DFT results

SiS2 (P21/c) by r2SCAN+rVV10 -> softest optical mode frequency at q = 0 (negative if unstable) 24.90 1/cm
RuCo2NiGe2 (P3m1) by DFT (LDA) -> softest optical mode frequency at q = 0 (negative if unstable) 108.4 1/cm
ZnCd4Se2Te3 (Cm) by PET-MAD-S 1.6 (machine-learned potential) -> softest optical mode frequency at q = 0 (negative if unstable) 29.92 1/cm
Al2 Mg1 P2 (P6$_{3}$/mmc) by PET-OMAD-S (machine-learned potential) -> softest optical mode frequency at q = 0 (negative if unstable) 49.30 1/cm
In2 Se6 Sn3 (P$\bar{3}$1m) by MACE-MPA-0 (machine-learned potential) -> softest optical mode frequency at q = 0 (negative if unstable) 25.46 1/cm
Co4 Re1 Ti1 (F$\bar{4}$3m) by MACE-MPA-0 (machine-learned potential) -> softest optical mode frequency at q = 0 (negative if unstable) 52.07 1/cm
TiNbCo4Ag2 (P-4m2) by MACE-MPA-0 (machine-learned potential) -> softest optical mode frequency at q = 0 (negative if unstable) 85.76 1/cm
Al1 W5 (C2/m) by DFT-HSE06 -> softest optical mode frequency at q = 0 (negative if unstable) 125.6 1/cm
Ag6 Ni1 (I4/mmm) by EAM (force field) -> softest optical mode frequency at q = 0 (negative if unstable) 49.07 1/cm
ordered InGaS$_{0.5}$Se$_{2.5}$ (P$\bar{3}$m1) by BEEF-vdW -> softest optical mode frequency at q = 0 (negative if unstable) -141.5 1/cm
O6 Se2 Zr1 (P$\bar{3}$m1) by MACE-MPA-0+D3(BJ) (machine-learned potential) -> softest optical mode frequency at q = 0 (negative if unstable) -91.64 1/cm
Co4 Pt7 (P$\bar{1}$) by PET-OMat-S (machine-learned potential) -> softest optical mode frequency at q = 0 (negative if unstable) 67.19 1/cm
ordered Sn$_{0.5}$Ge$_{0.5}$Se$_{0.5}$Te$_{0.5}$ (R3m) by DFT-PBEsol -> softest optical mode frequency at q = 0 (negative if unstable) 68.53 1/cm
KRbLa2O4 (P-6m2) by DFT-r2SCAN -> softest optical mode frequency at q = 0 (negative if unstable) 38.31 1/cm
ordered Ba$_{0.5}$Sr$_{0.5}$Co$_{2}$O$_{4}$ (P$\bar{3}$1m) by PET-OMat-S (machine-learned potential) (remark: not the ground state) -> softest optical mode frequency at q = 0 (negative if unstable) -44.38 1/cm
ordered Mg$_{0.25}$Cd$_{0.75}$Se$_{0.75}$Te$_{0.25}$ (P3m1) by DFT-PBEsol -> softest optical mode frequency at q = 0 (negative if unstable) 24.30 1/cm